We ran scalar-relativistic PBE0 on a free pair of neutral oxygen and germanium atoms (lowest electronic state found, classical scattering by the repulsive part of the potential, by centre-of-mass energy) (remark: not checked against measurements) and found that its diffusion cross section at 100 eV is 2.41 Å², its diffusion cross section at 300 eV is 1.40 Å², its diffusion cross section at 1000 eV is 0.657 Å² and its diffusion cross section at 3000 eV is 0.296 Å². We ran PBEsol ΔSCF on r2SCAN+rVV10 geometries on an S atom (in SH; bonded to H, and to Si and Ti of the surface) of reacted H2S (split into SH (on Si and Ti) and H (on Si and Ti)) on bare (001) surface of C54-TiSi<sub>2</sub> (coverage 0.64 per nm²) (remark: not checked against measurements; the thin slab distorts; the surface is metastable, as it has a lower form; other products may be lower) and found that its S 2p3/2 chemical shift from sulfur bonded to 2 H in the free H<sub>2</sub>S molecule, vacuum-referenced by adding the adsorbate-free surface's work function is -3.81 eV. When dissociation of adsorbed C<sub>2</sub>H<sub>2</sub> into CHC* and H* on Al-terminated θ-CuAl<sub>2</sub>(001) is calculated with harmonic transition-state theory on rev-vdW-DF2 (remark: this method missed its lab check on barriers; the surface itself rearranges), the log₁₀(k_−1/s⁻¹), reverse step, per site with θ = 1 for each reacting adsorbate, T = 300 °C is 7.7. We ran harmonic transition-state theory on optB88-vdW//rev-vdW-DF2 on Al(N(CH<sub>3</sub>)<sub>2</sub>)I(ad) → AlI(ad) + N(CH<sub>3</sub>)<sub>2</sub>(ad) (γ-TiAl(110) slab, Al termination) (remark: the same calculation in rev-vdW-DF2 missed its lab check on barriers) and found that its log10(k<sub>f</sub>/s⁻¹) at 200 °C is 3.7, its log10(k<sub>f</sub>/s⁻¹) at 300 °C is 5.4, its log10(k<sub>f</sub>/s⁻¹) at 400 °C is 6.6 and its log₁₀(k_−1/s⁻¹), reverse step, per site with θ = 1 for each reacting adsorbate, T = 300 °C is 9.0. We ran transition-state theory on HSE06-D3(BJ)//r2SCAN+rVV10 on the reaction N-H* + Ru(acac)3 → N-Ru(acac)2* + Hacac (Ru(acac)3 = tris(acetylacetonato)ruthenium) at a full inhibitor layer of acetic acid (bound by AcOH + NH2* → C2H3O2* + NH3; 4.3 per nm²), less one molecule per cell, on NH<sub>2</sub>/NH-terminated amorphous Si<sub>3</sub>N<sub>4</sub> (4.3 NH<sub>2</sub>/nm², 4.3 NH/nm²) (1.16 nm² cell, gas at 10 Pa) (remark: not checked against measurements; from a constrained structure, not a true saddle; its edge-sharing tetrahedra may be unusually reactive; one patch of a glass that a learned potential made; the slab has a lower form; with estimated vibrations) and found that its Arrhenius activation energy referenced to the adsorbed state at 250 °C is 2.84 eV, its log10 of the surface reaction rate constant relative to the adsorbed state, k in s⁻¹, T = 250 °C is -15.7 and its lg of the reactive collision probability at the surface at 250 °C is -24.3. We ran transition-state theory on rev-vdW-DF2//r2SCAN+rVV10 on the reaction Hf(NO3)4 → HfN4O12* (with its ring open) at a full inhibitor layer of acetic acid (bound by AcOH → C2H3O2* + ½ H2; 7.4 per nm²), less one molecule per cell, on clean W(110) (1.48 nm² cell, gas at 10 Pa) (remark: not checked against measurements; a higher saddle may lie on the way; an unconfirmed saddle; the inhibitors move aside, over an unknown barrier; with estimated vibrations) and found that its log k<sub>b</sub> (base 10, backward reaction, s⁻¹) at 250 °C is 1.4 and its lg of the reactive collision probability at the surface at 250 °C is 0.0. When the gas-phase dissociative ionization e⁻ + Mo(PhEt)(CO) → Mo(CO) + PhEt⁺ + 2 e⁻ (PhEt: ethylbenzene) is calculated with B2GP-PLYP-D3(BJ)//ωB97X-D3(BJ) (remark: not checked against measurements; the double hybrid and the other functionals disagree), the E<sub>th</sub> (thermochemical, 0 K) is 12.06 eV. When the second transition state in the aqueous cleavage of the Si-O bond of Si(OH)F2-OSiH3 (a cluster model of SiO2) by F⁻ with NH4⁺ (3 further explicit waters, etchant at 1 mol/L, its parts already together, associative path; at this point: Si-O forms) is calculated with ωB97M-V/SMD//B3LYP-D4, the Si–O(leaving group) Wiberg bond index is 0.65, the intrinsic atomic orbital partial charge on the central silicon atom is 1.98 e, the charge of the departing O atom in the intrinsic atomic orbital basis is -1.03 e and the Si-O WBO (bond being formed) is 0.09. When a 5-atom zinc nucleus on the clean AlN(10-10) surface (lowest flat-lying form) is calculated with r2SCAN+rVV10, the min. d(Zn–Zn), intracluster is 2.38 Å, the shortest bond length to surface N is 1.97 Å, the Bader charge transfer from the cluster to the support (positive when the cluster loses electrons) is 0.08 e, the net Hirshfeld spin moment of the cluster is 0.0 μ_B and the adhesion energy of the cluster to the support, without cluster relaxation energy (positive = attractive) is 6.07 eV. We ran LAK + defect scattering theory on a N interstitial in Mo in Im-3m, cubic and found that its dρ_0/dc (c → 0) is 6.99 μΩ cm per at.%. When a free pair of neutral krypton and mercury atoms (lowest electronic state found, relative to the separate atoms) is calculated with scalar-relativistic PBE0 (remark: not checked against measurements), the interatomic potential at 2.4 Å is 1.778 eV, the interatomic potential at 2.6 Å is 0.971 eV, the interatomic potential at 2.8 Å is 0.524 eV, the interatomic potential at 3 Å is 0.277 eV, the interatomic potential at 3.25 Å is 0.118 eV and the interatomic potential at 3.5 Å is 0.044 eV. We ran r2SCAN on an In atom (neighbours O at 2.08, 2.09, 2.13, 2.24 and 2.27 Å; nearest metal Ga at 2.99 Å; 2.59 Å from the defect) at an O vacancy (charge +1; the missing O was bonded to 3 In and 1 Ga; nearest metals Ga at 1.8 Å, In at 2.4 Å, In at 2.5 Å, In at 2.6 Å and Zn at 3.0 Å) in amorphous In-Ga-Zn oxide (In:Ga:Zn = 1:3:2) (remark: a learned potential made the glass; this form is never the stable one in HSE06) and found that its N<sub>s</sub>↑ − N<sub>s</sub>↓ in the atom's PAW sphere is 0.004 electrons, its p-electron spin moment of the atom within its PAW sphere is 0.000 electrons and its local d spin magnetization in the PAW sphere is 0.001 electrons.